We ran optB88-vdW//r2SCAN+rVV10 on the reaction Y(MeCp)3 → C18H20Y* + H* (by C-H scission, with the H going to the surface's N; Y(MeCp)3 = tris(methylcyclopentadienyl)yttrium) on clean TiN(100) surface (supercell area of 1.16 nm²) (remark: r2SCAN+rVV10 missed its lab check on barriers) and found that its transition-state energy relative to the adsorbed state is 1.20 eV and its ΔETS (vs. separated reactants) is 0.04 eV.

When the reaction Ru(EtCp)(dmpd) → Ru(dmpd)* + EtCp* (Ru(EtCp)(dmpd) = (2,4-dimethylpentadienyl)(ethylcyclopentadienyl)ruthenium) at a full inhibitor layer of 3-hexyne (bound by hexyne → C6H9* + ½ H2; 2.7 per nm²) on clean copper (111) surface (supercell area of 1.48 nm²) is calculated with optB88-vdW//r2SCAN+rVV10 (remark: not checked against measurements; a surface atom is drawn up, over an unknown barrier; from a constrained structure, not a true saddle), the ΔETS (vs. separated reactants) is 2.34 eV, the transition-state energy relative to the adsorbed state is 3.16 eV and the transition-state destabilization by the inhibitor (positive if raised), inhibited minus uninhibited surface at their respective best sites is 2.00 eV.

When the reaction O-H* + Hf(NMe2)4 → O-Hf(NMe2)3* + HNMe2 (Hf(NMe2)4 = tetrakis(dimethylamido)hafnium) at a full inhibitor layer of isopropanol (bound by iPrOH + OH* → C3H7O* + H2O; 5.0 per nm²), less one molecule per cell, on amorphous HfO2 with 6.7 OH per nm² (1.19 nm² cell, gas at 10 Pa) is calculated with transition-state theory on rev-vdW-DF2//r2SCAN+rVV10 (remark: not checked against measurements; one patch of a glass that a learned potential made; with estimated vibrations), the kB T² d ln k/dT for the reaction from the adsorbed state at 250 °C is 2.59 eV, the log10 k_fwd (k_fwd in s⁻¹, adsorbed reactant) at 250 °C is -15.0, the log10 of the rate constant of the reverse reaction in s⁻¹ at 250 °C is 9.6 and the log10 of the reaction probability per impingement at T = 250 °C is -29.3.

We ran transition-state theory on HSE06-D3(BJ)//r2SCAN+rVV10 on tetrakis(dimethylamido)hafnium adsorbed on a full inhibitor layer of (dimethylamino)trimethylsilane (bound by SiMe3(NMe2) + H* → SiC3H9* + C2H7N; 2.8 per nm²), less one molecule per cell, on ZnO(0001) (wurtzite, hydroxylated, bridging OH 5.6/nm²) (1.44 nm² supercell, gas pressure 10 Pa) (remark: not checked against measurements; the polar slab has an unscreened field; with estimated vibrations) and found that its log10(θ) at adsorption-desorption equilibrium for the intact molecule, 250 °C, reactions ignored is -2.9.